DFT results

4-atom gold nucleus on clean TiN(111) (Ti-terminated), lowest-energy structure found, unreacted with the surface / GGA-PBEsol (remark: the same calculation in r2SCAN+rVV10 missed its lab check; the program warned about an electronic state; the slab's magnetism may be an artefact) / E_b/n relative to isolated adatoms (positive = attractive): 0.08 eV / E_(N−1) + E_1 − E_N (adsorbed clusters and isolated adatom): 0.11 eV
In cluster with 4 atoms on H-covered Si(111), at one H per top Si atom, lowest-energy structure found, unreacted with the surface / rev-vdW-DF2 (remark: the same calculation in r2SCAN+rVV10 missed its lab check; a larger cell may hold a lower, longer shape; rests on an intact structure that is metastable against reacting with the surface) / E_b/n relative to isolated adatoms (positive = attractive): 0.66 eV / E_(N−1) + E_1 − E_N (adsorbed clusters and isolated adatom): 1.40 eV / energy released per atom on forming the adsorbed cluster from free gas-phase atoms (positive if exothermic): 1.45 eV / energy cost of dividing into two surface-bound clusters with 2 and 2 atoms: 1.79 eV